With ωB97M-V/C-PCM//B3LYP-D4, we obtain for Si(SiH3)3-F + OH⁻ (Si-F cleavage in water, cluster model of halogen-etched Si) (no further explicit waters, etchant at 1 mol/L, associative path) (remark: this method missed its lab check; no saddle was found, so a constrained structure stands in for it; with so few waters the separated reactants lie too high, so the etchant seems too reactive) a ΔG‡(TS1) vs. separated reactants (Si–O formation, 25 °C) of 20.9 kJ/mol.
Calculations on an isolated slab of 6 cation layers cleaved from bulk α-Ga2O3 (corundum, R-3c) along the (11-20) plane (Miller indices referred to a 5.0 × 5.0 × 13.4 Å cell, 4 H2O adsorbed per 39 Å² surface cell on each side) with one-shot HSE06 on r2SCAN+rVV10 orbitals and geometries (remark: not checked against measurements; some molecules are loosely bound and turn easily; sensitive to the arrangement of H; the k-mesh can miss a band edge) yield an electron affinity χ referenced to the bulk CBM on the side with the higher vacuum level of 3.54 eV and a depth of the bulk conduction band minimum below vacuum on the lower-vacuum-level side of 3.51 eV.
With binary-encounter-Bethe (BEB) theory on Hartree-Fock orbitals with an ωB97M-V threshold, we obtain for gaseous SnCl3(SMe) (name: trichloro(methanethiolato)tin) (remark: not checked against measurements) a total electron impact ionisation cross-section at 70 eV of 18.2 Å², a total electron impact ionisation cross-section at 100 eV of 17.4 Å², a total electron impact ionisation cross-section at 200 eV of 13.3 Å², a total electron impact ionisation cross-section at 500 eV of 7.59 Å² and a total electron impact ionisation cross-section at 1000 eV of 4.54 Å².
Calculations on the gas-phase dissociative ionization e⁻ + ReOCl3 → ReOCl2⁺ + Cl + 2 e⁻ with PBE0-D3(BJ)//ωB97X-D3(BJ) (remark: not checked against measurements; a ground state's spin is unsure) yield a thermodynamic threshold energy at 0 K of 12.17 eV.
With optB88-vdW//rev-vdW-DF2, we obtain for star-C4 adsorbed on Al-terminated Al3Ta(110) (star-C4: three bare carbon atoms around a fourth) (remark: the same calculation in rev-vdW-DF2 missed its lab check) an E_form using CH4 gas and H2 gas as references of 7.30 eV.
Calculations on the aqueous equilibrium [Al(H2O)6]³⁺ + F⁻ ⇌ [AlF(H2O)5]²⁺ + H2O with ωB97M-V/SMD//B3LYP-D4 with 12 explicit outer waters (remark: this method missed its lab check; the method's mean absolute error on like measurements is 1.8 log units) yield a log10 of the association constant at 25 °C of 6.1 and a standard reaction Gibbs energy at 25 °C of -35.1 kJ/mol.
Calculations on an F atom (bonded to Mo; one of 5 alike) of intact adsorbed MoF6 on amorphous HfO2 with 6.7 OH groups/nm² (surface coverage 0.84 nm⁻²) with HSE06 ΔSCF on r2SCAN+rVV10 geometries (remark: not checked against measurements; one small patch, and a learned potential made the glass; partly dissociated, with a bond stretched by over 18%; a bond of the surface opens) yield a F 1s binding energy shift relative to F bonded to Mo in gas-phase MoF6 of -3.81 eV.
With HSE06, we obtain for bixbyite diindium trioxide (In site with C2 symmetry) an on-site force constant of In along the softest direction of 12.9 eV/Å², an on-site force constant of In along the intermediate principal axis of 16.7 eV/Å² and an on-site spring constant k_max of indium in the direction of greatest stiffness of 19.6 eV/Å².